Calculations on Ba3ThZr2O9 [P-3m1, trigonal] with DFT-HSE06 yield a computed band gap of 5.00 eV.
Calculations on Ba2UO5 [C2/c, monoclinic] with DFT-HSE06 yield a computed band gap of 4.09 eV.
With DFT-r2SCAN, we obtain for CaAu2In [P63/mmc] a computed band gap of 0.00 eV.
With DFT-HSE06, we obtain for Ag2TaNbO6 [P4/mmm] a computed band gap of 2.78 eV.